Task: estimate the r²SCAN result for Ba$_2$Pt$_2$Zn in Fdd2.
Answer: unscreened Drude plasma frequency ħω_p 2.43 eV, smallest eigenvalue of the unscreened plasma frequency tensor 2.05 eV, first (lowest) plasmon energy 9.39 eV, plasmonic figure of merit −ε′/ε″ at 633 nm 0.14, solar absorptance of an opaque sample 48 % and daylight transmission at 10 nm thickness 41 %

Q: What does r²SCAN give for Ca$_2$Au$_5$Ga$_4$ in Fmmm?
A: The unscreened Drude plasma frequency ħω_p is 4.49 eV, the smallest eigenvalue of the unscreened plasma frequency tensor is 3.86 eV, the first (lowest) plasmon energy is 12.01 eV, the plasmonic figure of merit −ε′/ε″ at 633 nm is 0.93, the solar absorptance of an opaque sample is 31 % and the daylight transmission at 10 nm thickness is 34 %.

Q: What does r²SCAN give for SrZnSi in C2/m?
A: The unscreened Drude plasma frequency ħω_p is 2.12 eV, the smallest eigenvalue of the unscreened plasma frequency tensor is 1.85 eV, the first (lowest) plasmon energy is 12.70 eV, the solar absorptance of an opaque sample is 50 %, the daylight transmission at 10 nm thickness is 20 % and the hyperbolic bandwidth is 0.00 eV.

Q: What does r²SCAN give for Rh$_2$AgZn$_3$ in Cmmm?
A: The unscreened Drude plasma frequency ħω_p is 4.77 eV, the smallest eigenvalue of the unscreened plasma frequency tensor is 4.41 eV, the first (lowest) plasmon energy is 12.93 eV, the plasmonic figure of merit −ε′/ε″ at 633 nm is 0.17, the solar absorptance of an opaque sample is 42 % and the daylight transmission at 10 nm thickness is 27 %.

Task: estimate the r²SCAN result for Ta₄WGeB₂ in I4/mcm.
Answer: unscreened Drude plasma frequency ħω_p 3.41 eV, smallest eigenvalue of the unscreened plasma frequency tensor 3.36 eV, first (lowest) plasmon energy 22.74 eV, solar absorptance of an opaque sample 45 %, daylight transmission at 10 nm thickness 23 % and hyperbolic bandwidth 0.00 eV

Task: estimate the r²SCAN result for SrMg2Ag4Zn in R-3m.
Answer: unscreened Drude plasma frequency ħω_p 5.98 eV, smallest eigenvalue of the unscreened plasma frequency tensor 4.79 eV, first (lowest) plasmon energy 8.09 eV, plasmonic figure of merit −ε′/ε″ at 633 nm 1.1, solar absorptance of an opaque sample 22 % and daylight transmission at 10 nm thickness 33 %

Q: What does r²SCAN give for Mg$_2$PtCu in Pmmm?
A: The unscreened Drude plasma frequency ħω_p is 7.09 eV, the smallest eigenvalue of the unscreened plasma frequency tensor is 6.27 eV, the first (lowest) plasmon energy is 11.03 eV, the plasmonic figure of merit −ε′/ε″ at 633 nm is 1.3, the solar absorptance of an opaque sample is 22 % and the daylight transmission at 10 nm thickness is 31 %.

Q: What does r²SCAN give for MgNiAl$_4$ in Pmma?
A: The unscreened Drude plasma frequency ħω_p is 5.08 eV, the smallest eigenvalue of the unscreened plasma frequency tensor is 4.40 eV, the first (lowest) plasmon energy is 15.78 eV, the plasmonic figure of merit −ε′/ε″ at 633 nm is 0.16, the solar absorptance of an opaque sample is 33 % and the daylight transmission at 10 nm thickness is 10 %.

Task: estimate the r²SCAN result for Zr2NiRh in P21/m.
Answer: unscreened Drude plasma frequency ħω_p 3.97 eV, smallest eigenvalue of the unscreened plasma frequency tensor 3.59 eV, first (lowest) plasmon energy 13.21 eV, plasmonic figure of merit −ε′/ε″ at 633 nm 0.07, solar absorptance of an opaque sample 41 % and daylight transmission at 10 nm thickness 22 %

Q: What does r²SCAN give for TaRuBe in P$\bar{6}$2m?
A: The unscreened Drude plasma frequency ħω_p is 2.64 eV, the smallest eigenvalue of the unscreened plasma frequency tensor is 2.30 eV, the first (lowest) plasmon energy is 8.42 eV, the solar absorptance of an opaque sample is 46 %, the daylight transmission at 10 nm thickness is 13 % and the hyperbolic bandwidth is 0.00 eV.

Q: What does r²SCAN give for Y2PdSi3 in P6/mmm?
A: The unscreened Drude plasma frequency ħω_p is 3.44 eV, the smallest eigenvalue of the unscreened plasma frequency tensor is 3.33 eV, the first (lowest) plasmon energy is 15.43 eV, the solar absorptance of an opaque sample is 51 %, the daylight transmission at 10 nm thickness is 23 % and the hyperbolic bandwidth is 0.00 eV.

Task: estimate the r²SCAN result for ScWCr4 in F-43m.
Answer: unscreened Drude plasma frequency ħω_p 4.49 eV, first (lowest) plasmon energy 10.58 eV, solar absorptance of an opaque sample 37 %, daylight transmission at 10 nm thickness 9 % and average interband ε₂ between 800 and 2500 nm 30